formula	space group	method	E_form [eV atom⁻¹]
SnZr2C MAX phase	-	r²SCAN+rVV10	-0.9
AuGeTe	P-3m1, no. 164	r²SCAN+rVV10	0.1